Calculated properties

r²SCAN run on CaIrO3-type magnesium metagermanate, Pt-for-Ge substitution, on 1 of 6 sublattice sites finished: energy of substitution = 3.41 eV